r2SCAN predicts that LiAm(CN2)2 (P21/m) has an energy above hull (E_hull) of 14 meV per atom, a cohesive energy of 5.46 eV/atom, a calculated density of 5.67 g cm⁻³ and a heat of formation with spin-orbit effects included of -0.698 eV/atom.

r2SCAN gives Ca3Pd4Zn4 (Immm) an average Bader charge of Ca of 1.42 e, an average Bader charge of Pd of -1.08 e and an average Bader charge of Zn of 0.01 e.

r2SCAN predicts that ZrGe (zirconium monogermanide) (Cmcm) has a 4d orbital population per Zr atom (occupied states) of 3.2, a barycentre of the filled part of the Zr 4d band referenced to the Fermi energy of -2.42 eV, a 4s orbital population per Ge atom (occupied states) of 1.3, a barycentre of the filled part of the Ge 4s band referenced to the Fermi energy of -9.62 eV, a 4p orbital population per Ge atom (occupied states) of 2.9 and a barycentre of the filled part of the Ge 4p band referenced to the Fermi energy of -3.73 eV.

r2SCAN predicts that Zr3Ag (Pm-3n) has an average Bader charge of Zr of 0.61 e and an average Bader charge of Ag of -1.83 e.

r2SCAN+rVV10 gives Ca2ZnBiSb (Cmc21) an E_form of -0.88 eV/atom.

r2SCAN+U shifted to the HSE06 gap predicts that Ag2ZnCoF6 (P21/c) has a photon energy hν at the 1 per micron onset of direct absorption of 3.95 eV, a computed offset of the absorption onset above the band gap of 0.96 eV, a photon energy hν at the 10 per micron onset of direct absorption of 6.05 eV, a direct absorption coefficient at 589 nm of 0.00 per μm and a theoretical maximum power conversion efficiency of a 0.5 μm thick solar cell from direct absorption of 0.5 %.

r2SCAN+rVV10 shifted to the HSE06 gap predicts that LaBiIn2Se4 (P2/m) has a computed offset of the absorption onset above the band gap of 0.76 eV, a photon energy hν at the 10 per micron onset of direct absorption of 1.62 eV, a direct absorption coefficient at 589 nm of 35 per μm and a theoretical maximum power conversion efficiency of a 0.5 μm thick solar cell from direct absorption of 2.3 %.

r2SCAN+U predicts that BaZnFeF7 (P21/c) has a 2p orbital population per F atom (occupied states) of 5.7 and a VBM-referenced center of mass of the occupied F 2p partial DOS of -2.44 eV.

r2SCAN+U gives RbIn2PuI6 (R3) an E_form of -1.14 eV/atom.

r2SCAN+U shifted to the HSE06 gap predicts that CoSnO3 (cobalt metastannate) (R-3) has a photon energy hν at the 1 per micron onset of direct absorption of 3.69 eV, a computed offset of the absorption onset above the band gap of 0.93 eV, a photon energy hν at the 10 per micron onset of direct absorption of 4.41 eV, a direct absorption coefficient at 589 nm of 0.00 per μm and a theoretical maximum power conversion efficiency of a 0.5 μm thick solar cell from direct absorption of 1.4 %.

r2SCAN predicts that TiFePd4 (Cmmm) has a bare plasma frequency ωpl of 4.81 eV, a vF,rms of 4.83 ×10⁵ m/s, a bulk resistivity × electron mean free path of 11.2 ×10⁻¹⁶ Ω m², a min. plasma freq. of 3.56 eV, a maximum plasma frequency of 5.41 eV and a ρλ product along the best axis of 8.76 ×10⁻¹⁶ Ω m².

r2SCAN predicts that Fe2Pd3Cu (P4/mmm) has an interband imaginary permittivity ε″ at 3 eV of 13 and an interband imaginary permittivity ε″ at 5 eV of 5.6.

r2SCAN+U gives zircon-type neodymium chromate(V) a TN (without 4f moments) of 25 K, a magnetic ordering temperature in the mean-field approximation with 4f moments omitted of 35 K, a Curie-Weiss temperature ΘCW (4f moments not included) of -45 K, an energy span of the magnon dispersion of 18 meV and a maximum magnon velocity of 8.1 km s⁻¹.

r2SCAN predicts that CuZrSnS4 (Imma) has a 3p orbital population per S atom (occupied states) of 4.7 and a barycentre of the filled part of the S 3p band referenced to the Fermi energy of -3.89 eV.

r2SCAN+rVV10 predicts that RbLiBi2Se4 (Cmcm) has an E_form of -0.86 eV/atom.

r2SCAN shifted to the HSE06 gap gives half-Heusler ScAuSn a direct absorption coefficient at 589 nm of 43 per μm and a theoretical maximum power conversion efficiency of a 0.5 μm thick solar cell from direct absorption of 1.3 %.